| formula | space group | functional | result |
|---|---|---|---|
| Cu3Fe2VO6 | P-3m1 | PBE+U | formation energy -1.50 eV per atom |
| ScBi2AlO6 | R3, no. 146 | MACE-MPA-0 (machine-learned potential) | bulk modulus 43 GPa |